{"formula": "amorphous HfO2 with 6.7 OH per nm²", "case": "(cyclopentadienyl)tris(dimethylamido)hafnium adsorbed on a full inhibitor layer of acetylacetone (enol) (bound by Hacac + OH* → C5H7O2* + H2O; 3.3 per nm²), 1.19 nm² cell, gas at 10 Pa", "xc": "transition-state theory on optB88-vdW//r2SCAN+rVV10", "remark": "not checked against measurements; one patch of a glass that a learned potential made; with estimated vibrations", "log10 θ_mol,eq (fractional, non-reactive) at 250 °C": -6.5}
{"formula": "amorphous SiO2 with 4.1 OH per 100 Å² of surface", "case": "MoF6 adsorbed on a full inhibitor layer of (dimethylamino)trimethylsilane (bound by SiMe3(NMe2) + H* → SiC3H9* + C2H7N; 2.8 per nm²), less one molecule per cell,, 1.45 nm² supercell, gas pressure 10 Pa", "xc": "transition-state theory on optB88-vdW//r2SCAN+rVV10", "remark": "not checked against measurements; one patch of a glass that a learned potential made; the slab has a lower form; with estimated vibrations", "log10 θ_mol,eq (fractional, non-reactive) at 400 °C": -8.4}
{"formula": "a-Si3N4 surface bearing 4.3 NH2 groups and 4.3 NH groups per nm²", "case": "HfCl4 adsorbed on a full inhibitor layer of dichlorodimethylsilane (bound by SiMe2Cl2 + H* → SiC2H6Cl* + HCl; 2.6 per nm²), 1.16 nm² supercell, gas pressure 10 Pa", "xc": "transition-state theory on rev-vdW-DF2//r2SCAN+rVV10", "remark": "not checked against measurements; one patch of a glass that a learned potential made; the slab has a lower form; with estimated vibrations", "log10 θ_mol,eq (fractional, non-reactive) at 250 °C": -10.3}
{"formula": "clean Co(0001) surface", "case": "HfCl4 adsorbed on a full inhibitor layer of (dimethylamino)trimethylsilane (bound by SiMe3(NMe2) → SiC5H14N* + ½ H2; 2.0 per nm²), 1.47 nm² supercell, gas pressure 10 Pa", "xc": "transition-state theory on rev-vdW-DF2//r2SCAN+rVV10", "remark": "not checked against measurements; it binds more strongly between the inhibitors; with estimated vibrations", "log10 θ_mol,eq (fractional, non-reactive) at 250 °C": -8.2}
{"formula": "clean Cu(111) surface", "case": "RuO4 adsorbed on a full inhibitor layer of aniline (bound by aniline → C6H6N* + ½ H2; 5.4 per nm²), less one molecule per cell,, 1.48 nm² supercell, gas pressure 10 Pa", "xc": "transition-state theory on rev-vdW-DF2//r2SCAN+rVV10", "remark": "not checked against measurements; it binds more strongly between the inhibitors; the adsorbed precursor is ionized, so this holds only at about one per cell; with estimated vibrations", "log10 θ_mol,eq (fractional, non-reactive) at 250 °C": -7.1}
{"formula": "clean TiN(100)", "case": "(2,4-dimethylpentadienyl)(ethylcyclopentadienyl)ruthenium adsorbed, 1.16 nm² supercell, gas pressure 10 Pa", "xc": "transition-state theory on r2SCAN+rVV10", "remark": "not checked against measurements", "log10 θ_mol,eq (fractional, non-reactive) at 250 °C": -3.2}
{"formula": "W(110), with half a layer of O in threefold hollows (2×1)", "case": "MoF6 adsorbed, 1.13 nm² cell, gas at 10 Pa", "xc": "transition-state theory on rev-vdW-DF2//r2SCAN+rVV10", "remark": "not checked against measurements; includes a rearrangement of the surface", "log10 θ_mol,eq (fractional, non-reactive) at 250 °C": -1.9}
{"formula": "amorphous Al2O3 with 7.2 OH per 100 Å² of surface", "case": "bis(tert-butylimido)bis(dimethylamido)molybdenum adsorbed on a full inhibitor layer of (dimethylamino)trimethylsilane (bound by SiMe3(NMe2) + H* → SiC3H9* + C2H7N; 2.7 per nm²), less one molecule per cell,, 1.11 nm² supercell, gas pressure 10 Pa", "xc": "transition-state theory on rev-vdW-DF2//r2SCAN+rVV10", "remark": "not checked against measurements; crowded by its periodic images; one patch of a glass that a learned potential made; the slab has a lower form; with estimated vibrations", "log10 θ_mol,eq (fractional, non-reactive) at 250 °C": -7.2}